- MnFeCo2Pt2Ni2 in P4/mmm, No. 123, +2.4% (001) biaxial strain, out-of-plane dimension fixed: GGA-PBE magnetic moment per atom 1.44 Bohr magnetons per atom